Computed values

[WC] rhombohedral Ta2WB6 in R-3m (remark: doubtful: the cell and its end members may not have kept one structure): mixing energy relative to TaB2 and WB2 in the P6/mmm structure = 5.743 meV/atom
[RPA@r²SCAN] rhombohedral TaW2B6 in R-3m (remark: doubtful: the cell and its end members may not have kept one structure): mixing energy relative to TaB2 and WB2 in the P6/mmm structure = -18.05 meV/atom